Crystal  Case  Theory  Remark  Static sublimation energy (no vibrations) [kJ/mol]  Sublimation enthalpy at 298 K (estimated as the static energy minus 2RT) [kJ/mol]  D4 dispersion part of the static sublimation energy [kJ/mol]
solid Lu(C9H19N2)(C5Me5)2 (C9H19N2 has SMILES CCC(=NC(C)C)[N-]C(C)C)  hypothetical molecular crystal, P21/c, primitive cell containing 4 f.u., structure prototype: the Y analog  r2SCAN-D4//rev-vdW-DF2  the same calculation in rev-vdW-DF2 missed its lab check on differences between like compounds  130.3  125.4  92.1